crystal	symmetry	system	method	result
Ga5P2As3	R3m	-4.5% biaxial strain in the (0001) plane	PBE	harmonic average of the effective mass of holes over crystal directions 0.128 m0; E(ε) − E(0) 49.89 meV per atom; average in-plane stress (tensile positive) -8.494 GPa
CoPtNi₂	P2/m, monoclinic	-	MACE-MPA-0 (machine-learned potential)	frequency of the lowest Γ-point optical mode (negative values denote imaginary frequencies) 87.46 cm^-1